Simulation summary

Task: estimate the r2SCAN+rVV10 result for a surface O atom (bonded to 3 Ga; 1.6 Å below the surface's top heavy atom; one of 4 alike) of fluorinated β-Ga2O3(010), with 2.9 terminal F and 8.7 bridging F per nm² (remark: the surface is metastable, as it has a lower form).
Answer: shortest O–Ga bond length 1.87 Å and length of the longest oxygen–gallium bond 1.93 Å

Task: estimate the r2SCAN+rVV10 result for a surface O atom (bonded to 2 Ga, and to Si of the adsorbate; 0.4 Å below the adsorbate-free surface's top heavy atom) beside reacted SiMe3Cl (split into C3H9Si (on O) and Cl (on Zn)) on bare a-InGaZnO<sub>4</sub> surface (coverage 0.86 per nm²) (remark: one small patch, and a learned potential made the glass; other products may be lower).
Answer: shortest O–Ga bond length 1.92 Å, length of the longest oxygen–gallium bond 1.94 Å and r(O_surf–Si_ads) 1.70 Å